First-principles data

Formula	Symmetry	System	Theory	Remark	Result
CuHgSI	Pna21	neutral Cu-on-S antisite, 32-atom cell, from the pure elements	DFT (LDA)	doubtful: it includes the strain energy of another functional's geometry	E_form 2.30 eV
SiO₂	#12	carbon atom occupying an oxygen lattice site (site 8 of 8), sublattice concentration 1/24	DFT (r2SCAN)	-	M_tot per cell 2 μB; largest on-site spin moment 1.032 μB
(100) Sc₃Se₂S surface	#71	5.6 Å thick	DFT (r2SCAN)	-	D(E) averaged from about 0.2 eV below to about 0.2 eV above EF 0.563 states/eV per atom
Ga6Al2N3As5	P1	neutral As interstitial, 32-atom cell	DFT (r2SCAN)	-	greatest distance moved by any host atom 1.171 Å
InGa₆P₃As₄	#1	neutral phosphorus on the arsenic site (site 4 of 4), 28-atom cell, chemical potentials of the pure elements	DFT (r2SCAN)	-	E_form -0.10 eV
(110) Ni₃AgAl₄ surface	#123	8.1 Å thick	hybrid DFT (HSE06)	doubtful: it includes the strain energy of another functional's geometry	surface energy σ 1.53 J/m2
Sn₄GeSe₅	#79	-	DFT (PBEsol)	-	unit-cell edge length a 9.304 Å; cell parameter along the c axis 5.915 Å; density 6.112 g/cm³; average nearest-neighbor distance 2.816 Å; minimum interatomic distance 2.623 Å
In3GaAs2Sb2	Pmm2	-	HSE12	-	calculated max. energy gap near EF 0.374 eV; calculated occupied-unoccupied gap 0.374 eV